Simulation summary

[r2SCAN] L12 MnPt3 in Pm-3m, (111) surface, 4.5 Å film (remark: doubtful): density of states within about 0.2 eV of the Fermi level = 0.739 states/eV per atom
[PBEsol] SnSi₄Ge₅ in Cm, No. 8, As_{Ge} defect (site 5 of 5), substituted fraction x = 1/15: computed widest gap near the Fermi level = 0.283 eV, computed gap between filled and empty levels = 0.000 eV
[PBE] ferrite (Fe), (001)-oriented surface, 5.7 Å thick: density of states within about 0.2 eV of the Fermi level = 1.384 states/eV per atom, spin polarisation near the Fermi level = -66.09 %, largest spin moment on one atom = 2.927 μB
[PBEsol] Pt₂GeSi in Pmn2₁, No. 31: volume = 15.6 Å³/atom
[PBE] LaSH in P4/nmm: volume = 18.2 Å³/atom
[rev-vdW-DF2] InBr in Cmcm, No. 63, two-dimensional structure, 1-layer-thick film: cleavage energy = 0.32 J/m2
[PBEsol] TiSSe, Fe_{Ti} defect in a sheet, 8.33% Fe doping: height between the outermost atoms = 3.140 Å, mean distance from the doped site to its 6 nearest neighbours = 2.360 Å, change in area per atom = -1.767 %
[PBE] LaY in R-3m, No. 166: energy of formation = 0.01 eV/atom
[LDA] h-ScN in P6₃/mmc, No. 194, (11-20)-oriented surface, 5.5 Å thick: ionization energy = 3.18 eV
[HSE06@PBE] GaAlN₂ in C222, No. 21, (110) biaxial strain ε = -1.5% (a {100} plane of the underlying cubic structure): computed widest gap near the Fermi level = 4.255 eV, computed gap between filled and empty levels = 4.255 eV
[PBEsol] Li2PtF6 in P42/mnm, (001) surface, 4.6 Å film: surface energy = 0.33 J/m2
[PBE] KMgAs in P4/nmm, No. 129, Cu_{Mg} defect, substituted fraction x = 1/8: lattice constant a = 4.511 Å, lattice constant c = 7.951 Å, mean distance from the doped site to its 4 nearest neighbours = 2.675 Å, change in volume per atom = -1.839 %
[PBEsol] Cd3Mg2ZnTe6 in P31m: volume = 32.8 Å³/atom
[r2SCAN+rVV10] Sn2GeSi5 in Amm2 (remark: doubtful: the gap is so narrow that the bands may be inverted): mean electron mass = 0.27 m_e
[PBE] Hf₄ZrN₅ in Immm, No. 71, (010)-oriented surface, 9.1 Å thick (remark: doubtful): density of states within about 0.2 eV of the Fermi level = 0.473 states/eV per atom
[PET-OMat-S (machine-learned potential)] In3Ga2Al3P3N5 in Cm: shear modulus (Hill average) = 54.08 GPa, Young's modulus (Hill average) = 138.6 GPa, highest zone-centre vibration of the computed cell = 646.9 cm⁻¹, energy of mixing from In3Ga2Al3P8 and In3Ga2Al3N8 in the Cm structure = 200.9 meV/atom, Poisson's ratio (Hill average) = 0.282, Vickers hardness (empirical estimate) = 8.167 GPa
[PBE] w-BN in P63mc, neutral N-on-B antisite, 36-atom cell: mean outward shift of the defect site's first shell of neighbours = 0.063 Å, largest shift of a host atom = 0.326 Å
[PBE] RhNiAl₂ in P4/mmm, No. 123, (110)-oriented surface, 10.4 Å thick: density of states within about 0.2 eV of the Fermi level = 0.466 states/eV per atom
[HSE06@PBE] CaCdBr₄ in P2/m, No. 10, two-dimensional structure, 1-layer-thick film: ionization energy = 8.18 eV
[r2SCAN] C49 HfSi₂, (001)-oriented surface, 9.1 Å thick: work function = 4.39 eV; vs experiment: HfSi2 (Cmcm): work function 4.51 eV (298 K)
[PBE] SnSe₂, V_{Sn}⁰ defect in a sheet, supercell size: 36 atoms: height between the outermost atoms = 3.209 Å, mean outward shift of the defect site's first shell of neighbours = -0.017 Å, largest shift of a host atom = 0.047 Å
[PBE] L12 PdAu₃ in Pm-3m, No. 221 (remark: doubtful): energy of mixing from Pd and Au in the Fm-3m structure = -66.29 meV/atom
[LDA] Li₂SrPbN₂ in Fmmm, No. 69 (remark: doubtful: it includes the strain energy of another functional's geometry): energy of mixing from LiSrN and LiPbN in the P42/mmc structure = -14.70 meV/atom
[HSE06] Hg₂ZnTe₂S in Cm, No. 8 (remark: doubtful: it includes the strain energy of another functional's geometry): energy of mixing from Hg2ZnTe3 and Hg2ZnS3 in the Imm2 structure = 22.55 meV/atom